First-principles data

Q: What does CCSD(T)//ωB97X-D3(BJ) give for the gas-phase dissociative electron attachment e⁻ + Te(iPr)F → Te(iPr) + F⁻ (remark: not checked against measurements; a structure keeps a stray imaginary mode)?
A: The thermochemical threshold energy at 0 K is 0.27 eV.

Task: estimate the ωB97M-V//ωB97X-D3(BJ) result for the gas-phase dissociative electron attachment e⁻ + BF3(SMe2) → BF2(SMe2)⁻ (as loosely held pieces) + F (remark: not checked against measurements).
Answer: thermochemical threshold energy at 0 K 6.21 eV

Q: What does r2SCAN-D4//ωB97X-D3(BJ) give for F⁻ formation from gaseous PbF3 by electron-induced ion-pair dissociation, leaving PbF2⁺ (remark: not checked against measurements)?
A: The thermochemical threshold energy at 0 K is 9.63 eV.

Q: What does B2GP-PLYP-D3(BJ)//ωB97X-D3(BJ) give for the gas-phase dissociative electron attachment e⁻ + TaCl4(OEt) → TaCl3(OEt) + Cl⁻ (remark: not checked against measurements)?
A: The thermochemical threshold energy at 0 K is 0.50 eV.

Task: estimate the PBE0-D3(BJ)//ωB97X-D3(BJ) result for the gas-phase dissociative ionization e⁻ + Ru(CO)2(PMe3) → Ru(CO)(PMe3) + CO⁺ + 2 e⁻ (remark: not checked against measurements; a ground state's spin is unsure).
Answer: thermochemical threshold energy at 0 K 16.02 eV

Q: What does B2GP-PLYP-D3(BJ)//ωB97X-D3(BJ) give for the gas-phase dissociative electron attachment e⁻ + [LiBr]2 → LiBr⁻ + LiBr (remark: not checked against measurements)?
A: The thermochemical threshold energy at 0 K is 1.48 eV.

Q: What does CCSD(T)//ωB97X-D3(BJ) give for the gas-phase ion-pair formation e⁻ + GaMe(PH3) → Ga(PH3)⁺ + CH3⁻ + e⁻ (remark: not checked against measurements)?
A: The thermochemical threshold energy at 0 K is 7.90 eV.

Task: estimate the ωB97M-V//ωB97X-D3(BJ) result for the gas-phase dissociative electron attachment e⁻ + MgCpH → MgH⁻ + Cp (remark: not checked against measurements).
Answer: thermochemical threshold energy at 0 K 2.87 eV

Q: What does PBE0-D3(BJ)//ωB97X-D3(BJ) give for the gas-phase dissociative electron attachment e⁻ + SiF2Cl2 → SiFCl2 + F⁻ (remark: not checked against measurements)?
A: The thermochemical threshold energy at 0 K is 3.26 eV.

Q: What does ωB97M-V//ωB97X-D3(BJ) give for the gas-phase dissociative electron attachment e⁻ + ZnMe(CF3) → ZnMe + CF3⁻ (remark: not checked against measurements)?
A: The thermochemical threshold energy at 0 K is 1.45 eV.

Q: What does CCSD(T)//ωB97X-D3(BJ) give for the PbH3 + H⁺ + 2e⁻ channel in the electron ionization of gas-phase PbH4 (remark: not checked against measurements)?
A: The thermochemical threshold energy at 0 K is 16.45 eV.

Task: estimate the ωB97M-V//ωB97X-D3(BJ) result for dissociative electron capture by Zn(OH)2 in the gas phase giving Zn(OH) + OH⁻ (remark: not checked against measurements).
Answer: thermochemical threshold energy at 0 K 2.49 eV

Q: What does B2GP-PLYP-D3(BJ)//ωB97X-D3(BJ) give for the gas-phase dissociative electron attachment e⁻ + Sn(OMe)4 → Sn(OMe)3⁻ + OCH3 (remark: not checked against measurements)?
A: The thermochemical threshold energy at 0 K is 0.03 eV.

Q: What does r2SCAN-D4//ωB97X-D3(BJ) give for electron-impact dissociative attachment of B(O)H gas forming BH and O⁻ (remark: not checked against measurements)?
A: The thermochemical threshold energy at 0 K is 8.36 eV.

Q: What does r2SCAN-D4//ωB97X-D3(BJ) give for the gas-phase dissociative electron attachment e⁻ + TeOBr → TeBr + O⁻ (remark: not checked against measurements)?
A: The thermochemical threshold energy at 0 K is 2.30 eV.

Q: What does B2GP-PLYP-D3(BJ)//ωB97X-D3(BJ) give for the gas-phase dissociative ionization e⁻ + C2F3Br → CFBr⁺ + CF2 + 2 e⁻ (parent molecule: bromotrifluoroethylene) (remark: this method's mean absolute error is over its lab check's limit)?
A: The thermochemical threshold energy at 0 K is 13.38 eV.

Task: estimate the PBE0-D3(BJ)//ωB97X-D3(BJ) result for the gas-phase DEA channel CHF2OCH3 + e⁻ → CHF2⁻ + OCH3 (parent molecule: difluoromethyl methyl ether) (remark: not checked against measurements).
Answer: thermochemical threshold energy at 0 K 3.59 eV

Task: estimate the CCSD(T)//ωB97X-D3(BJ) result for the gas-phase dissociative ionization e⁻ + BMe(NMe2) → BMe⁺ + NMe2 + 2 e⁻ (remark: not checked against measurements).
Answer: thermochemical threshold energy at 0 K 12.92 eV

Task: estimate the PBE0-D3(BJ)//ωB97X-D3(BJ) result for the gas-phase dissociative ionization e⁻ + SiF3(OiPr) → SiF3⁺ + OiPr + 2 e⁻ (remark: not checked against measurements).
Answer: thermochemical threshold energy at 0 K 14.43 eV

Task: estimate the B2GP-PLYP-D3(BJ)//ωB97X-D3(BJ) result for the gas-phase dissociative ionization e⁻ + MoH2Cl2 → MoHCl2⁺ + H + 2 e⁻ (remark: not checked against measurements).
Answer: thermochemical threshold energy at 0 K 11.13 eV

Task: estimate the B2GP-PLYP-D3(BJ)//ωB97X-D3(BJ) result for the gas-phase DEA reaction SiH2=NH + e⁻ → SiH2N + H⁻ (parent molecule: silanimine) (remark: not checked against measurements).
Answer: thermochemical threshold energy at 0 K 4.14 eV

Task: estimate the r2SCAN-D4//ωB97X-D3(BJ) result for the gas-phase dissociative electron attachment e⁻ + ScCl3(NCMe) → ScCl2(NCMe) + Cl⁻ (NCMe: acetonitrile) (remark: not checked against measurements).
Answer: thermochemical threshold energy at 0 K 1.26 eV

Task: estimate the B2GP-PLYP-D3(BJ)//ωB97X-D3(BJ) result for the gas-phase dissociative ionization e⁻ + ZnMe(CH2tBu) → ZnMe⁺ + CH2tBu + 2 e⁻ (remark: not checked against measurements).
Answer: thermochemical threshold energy at 0 K 10.21 eV

Task: estimate the r2SCAN-D4//ωB97X-D3(BJ) result for the CF3CHOH + H⁺ + 2e⁻ channel in the electron ionization of gas-phase CF3CH2OH (parent molecule: 2,2,2-trifluoroethanol).
Answer: thermochemical threshold energy at 0 K 17.43 eV

Task: estimate the PBE0-D3(BJ)//ωB97X-D3(BJ) result for gas-phase PH3⁺ formation via e⁻ + Ir(CO)(PH3) → Ir(CO) + PH3⁺ + 2e⁻ (remark: not checked against measurements).
Answer: thermochemical threshold energy at 0 K 11.58 eV

Q: What does B2GP-PLYP-D3(BJ)//ωB97X-D3(BJ) give for the gas-phase dissociative electron attachment e⁻ + BCl2(NH3) → BCl2⁻ + NH3 (remark: not checked against measurements)?
A: The thermochemical threshold energy at 0 K is -0.18 eV.

Task: estimate the r2SCAN-D4//ωB97X-D3(BJ) result for the gas-phase dissociative electron attachment e⁻ + SiMe(CF3) → SiMe⁻ + CF3 (remark: not checked against measurements).
Answer: thermochemical threshold energy at 0 K 1.88 eV

Task: estimate the ωB97M-V//ωB97X-D3(BJ) result for e + InF2(OH) → OH + InF2+ + 2e (dissociative ionization, gas phase) (remark: not checked against measurements).
Answer: thermochemical threshold energy at 0 K 12.39 eV

Q: What does r2SCAN-D4//ωB97X-D3(BJ) give for the gas-phase dissociative ionization e⁻ + AlCl(OEt) → AlCl + OEt⁺ (rearranged) + 2 e⁻ (remark: not checked against measurements)?
A: The thermochemical threshold energy at 0 K is 9.35 eV.

Q: What does B2GP-PLYP-D3(BJ)//ωB97X-D3(BJ) give for the gas-phase ion-pair formation e⁻ + Ru(PF3)4 → Ru(PF3)3⁺ + PF3⁻ + e⁻ (remark: not checked against measurements)?
A: The thermochemical threshold energy at 0 K is 10.02 eV.

Q: What does r2SCAN-D4//ωB97X-D3(BJ) give for the gas-phase dissociative electron attachment e⁻ + SiHMeCl2 → SiMeCl2⁻ + H (remark: not checked against measurements)?
A: The thermochemical threshold energy at 0 K is 1.74 eV.

Task: estimate the PBE0-D3(BJ)//ωB97X-D3(BJ) result for the gas-phase dissociative ionization e⁻ + nPrSH → CH3CH2CH2S⁺ (rearranged) + H + 2 e⁻ (parent molecule: 1-propanethiol) (remark: not checked against measurements).
Answer: thermochemical threshold energy at 0 K 10.43 eV